Simulation summary

Q: What does RPBE//rev-vdW-DF2 give for HI decomposition (HI* → H* + I*) over F-modified Rh(111) with 11.9 F adatoms per nm² (supercell area of 1.01 nm²) (remark: an adsorbed state may be short-lived; no saddle, as the path falls straight to the products; the reactant is unbound in this method, so this means little)?
A: The peak energy of the proposed reaction pathway with respect to the adsorbed reactant is 0.02 eV.

Q: What does harmonic transition-state theory on RPBE//rev-vdW-DF2 give for the reaction SiH3Cl* → SiH2Cl* + H* on Si-terminated PtSi(011) (axes b < a < c) precovered with 6.3 Cl per nm² (1.58 nm² cell) (remark: the reactant is unbound in this method, so this means little)?
A: The log10(kf/s⁻¹) at 200 °C is -2.6, the log10(kf/s⁻¹) at 300 °C is -0.2 and the log10(kf/s⁻¹) at 400 °C is 1.5.

Task: estimate the r2SCAN on HSE06 geometries result for a defect pair of a C atom occupying a B lattice site and a C atom occupying a N lattice site in hexagonal boron nitride (at the measured lattice, charge +1, spin 1/2, about C2v symmetry, nucleus: N with 3 B at 1.43 to 1.46 Å, 2.57 Å from the atom with the most spin, mean of 2 alike).
Answer: CQ(¹⁴N) -0.25 MHz and spin density integrated over the atom's Voronoi cell 0.030 electrons

Q: What does harmonic transition-state theory on optB88-vdW//rev-vdW-DF2 give for the elementary step HCOOH* → COOH* + H* on N(CH₃)₂-covered Mo(321) with 3.6 preadsorbed N(CH₃)₂ per nm² (supercell area of 1.11 nm²) (remark: the same calculation in rev-vdW-DF2 missed its lab check on clean surfaces' barriers; any barrier to entering the layer is left out)?
A: The log₁₀ of the reaction probability per gas-surface collision at 300 °C, without blocking by the layer is 0.0.

Task: estimate the r2SCAN on HSE06 geometries result for C on O's site next to C on O's site in α-Al2O3 (R-3c) (charge 0, spin 1, about C1 symmetry, nucleus: Al with 5 O at 1.86 to 2.02 Å and 1 C at 2.05 Å, 2.95 Å from the atom with the most spin).
Answer: ²⁷Al quadrupolar coupling constant -4.99 MHz and spin density integrated over the atom's Voronoi cell 0.080 electrons

Q: What does binary-encounter-Bethe (BEB) theory on G0W0 levels//ωB97X-D3(BJ) give for gaseous GeH2(iBu) (name: dihydrido(isobutyl)germanium) (remark: not checked against measurements)?
A: The Maxwell-averaged electron ionisation rate coefficient ⟨σv⟩ at Te = 2 eV is 5.7e-16 m³/s, the Maxwell-averaged electron ionisation rate coefficient ⟨σv⟩ at Te = 3 eV is 4.1e-15 m³/s, the Maxwell-averaged electron ionisation rate coefficient ⟨σv⟩ at Te = 5 eV is 2.5e-14 m³/s and the Maxwell-averaged electron ionisation rate coefficient ⟨σv⟩ at Te = 10 eV is 1.2e-13 m³/s.

Task: estimate the r2SCAN molecular dynamics result for one impact of a neutral 50 eV Ar atom on initially bare Si(100), with buckled dimers (p(2×2)), after adding 13.5 F per nm² (incident at 30° from the normal, on a line that passes 1.53 Å from F 1.0 Å above the top and 1.74 Å from F 0.9 Å above the top, slab at 0 K, depths below the host's highest atom, negative above it) (remark: one trajectory, not a mean).
Answer: ΔE_pot at 453.1 fs 18.73 eV, ΔE_pot at 493.2 fs 17.95 eV and ΔE_pot at 698.8 fs 14.37 eV

Task: estimate the ωB97M-V//r2SCAN+rVV10 result for SiMe3Cl adsorbed on bare monoclinic ZrO2(001) (coverage 0.93 per nm², reacted: split into SiC3H9 (on O) and Cl (on Zr), 1 Si-Cl bond opened) (remark: not checked against measurements; the surface is metastable, as it has a lower form; other products may be lower).
Answer: reactive adsorption energy from the gas (negative if exothermic) -3.17 eV